Calculated properties

Formula; Symmetry; Case; Method; Remark; Result
MgCdHgS3; C2221; -; DFT-r2SCAN; -; "shear modulus (Hill average) 17.37 GPa; Young's modulus (Hill average) 47.50 GPa; Poisson's ratio (Hill average) 0.367; longitudinal speed of sound in a polycrystal 4.121 km/s; transverse speed of sound in a polycrystal 1.889 km/s"
AlRh6Zr; P4/mmm, tetragonal; biaxial ε∥ = +2%, (001) plane; DFT-r2SCAN; -; "lattice constant a 5.599 Å; lattice constant c 3.759 Å; density 10.37 g/cm³; mean distance to the nearest neighbour 2.699 Å; shortest distance from Rh to its first shell of neighbours 2.668 Å; longest distance from Rh to its first shell of neighbours 2.921 Å"
Ta4V3; P6/mmm; -; TPSS; -; density of states within about 0.2 eV of the Fermi level 1.051 states/eV per atom
ZrBa2O2Se2; I4/mmm, tetragonal; in the unit cell of Sr2ZrO2Se2; DFT-r2SCAN; -; "shear modulus (Hill average) 53.35 GPa; Young's modulus (Hill average) 137.3 GPa; elastic constant C11 228.9 GPa; elastic constant C12 121.7 GPa; elastic constant C13 40.32 GPa"
CdZn4S4Te; I4/m, tetragonal; -; SG4; -; density of states within about 0.2 eV of the Fermi level 0.186 states/eV per atom
GaBN2; P-4m2, tetragonal; +1% uniaxial strain parallel to [110]; SCAN; doubtful: the result may have an error that comes from the set-up or the analysis; hole mass (harmonic mean over directions) 0.561 m_e
MoWSc2; P4mm, tetragonal; -; DFT-r2SCAN; -; formation energy 0.1 eV/atom
tin(II) bromide; P-3m1, trigonal; -; vdW-DF-C09; -; "shear modulus (Hill average) 8.76 GPa; Young's modulus (Hill average) 22.92 GPa; elastic constant C11 35.29 GPa; elastic constant C12 12.75 GPa; elastic constant C13 15.09 GPa"